Simulation summary

1. La$_3$YPd$_4$O$_{10}$ (Pm): HSE06 (remark: doubtful: it includes the strain energy of another functional's geometry) energy of mixing from La2Pd2O5 and Y2Pd2O5 in the P42/m structure 6.190 meV/atom